## H/Si(100)-(2×1) at 1 ML coverage (one H on each dimerized Si), band of the antisymmetric Si-Cl stretch of Cl bonded to Si (one mode per cell) at the reacting site after the step Si-H* + Si(nPr)Cl3 → Si-Si(nPr)Cl2* + HCl, cell area 1.2 nm²
PBEsol results
remark: not checked against measurements; the product may have lower forms
infrared intensity (per cell, field normal to the surface): 3.1 km/mol